First-principles data

When TiSiO$_{4}$ (P$\bar{3}$m1) is calculated with MACE-MPA-0 (machine-learned potential) (remark: without LO-TO splitting), the ω$_{max}$(Γ) is 1086 cm-1.
When HfSiN$_{2}$O (Cc) is calculated with PBEsol (remark: without LO-TO splitting), the ω$_{max}$(Γ) is 998 cm-1.